First-principles data

InGaAl3As5 (P1)
functional: r2SCAN+rVV10
density: 4.50 g cm⁻³
signed distance to the hull of all other phases (positive above): 5 meV atom⁻¹
cohesion energy: 3.74 eV per atom

ThSbTe (Immm)
functional: r2SCAN+D4
density: 8.14 g cm⁻³
signed distance to the hull of all other phases (positive above): 52 meV atom⁻¹